Calculated properties

Compound  Symmetry  System  Method  Lowest optical phonon at the zone centre (negative if imaginary) [cm⁻¹]
rock-salt tantalum monocarbide  Fm-3m, No. 225  under uniaxial strain of +1.5% in the [111] direction  PBEsol  549.9